Q: What does a mean-field microkinetic model on r2SCAN+rVV10//rev-vdW-DF2 (worse than guessing on published processes) give for thermal ALD of NiSi on Ni/Si-terminated NiSi(111) from NiCp2, then SiH3N(CH3)2 (doses: 10 Pa for 2 s then 100 Pa for 10 s, with 5 s purges) (remark: this model missed its lab check; the model has no sink for the precursor's carbon, so any that stays limits growth; no growth of NiSi, with solid Si3N4 favoured; that may be false, as this functional puts deposition too far uphill)?
A: The net growth per cycle (GPC) of Ni at 100 °C is 0.00 atoms/nm² and the net growth per cycle (GPC) of Si at 100 °C is 0.00 atoms/nm².